Computed values

OH-terminated amorphous HfO2 (6.7 OH nm⁻²), band of the antisymmetric Hf-O stretch of OH bonded to two Hf (one mode per cell), 1.2 nm² per periodic cell by DFT-PBEsol (remark: such values missed their lab check in r2SCAN+rVV10; one small patch, and a learned potential made the glass; less sure, as it couples to atoms that were held) -> harmonic wavenumber 623 cm-1